Calculated properties

Compound	Space group	Method	Result
GaCoY	Pnma, No. 62	r²SCAN	Y 4d orbital occupancy per atom 2.2; centroid of the occupied Y 4d PDOS (E_F = 0) -2.14 eV; Co 3d orbital occupancy per atom 7.8; centroid of the occupied Co 3d PDOS (E_F = 0) -1.98 eV; Ga 4s orbital occupancy per atom 1.2; centroid of the occupied Ga 4s PDOS (E_F = 0) -6.70 eV
Pd3CuGe2	Ibam	r²SCAN	Ge 4p orbital occupancy per atom 2.8; centroid of the occupied Ge 4p PDOS (E_F = 0) -4.44 eV